Formula	Symmetry	Functional	Formation energy [eV/atom]
V₂Pd₅	C2/c, monoclinic	GGA-PBEsol	-0.22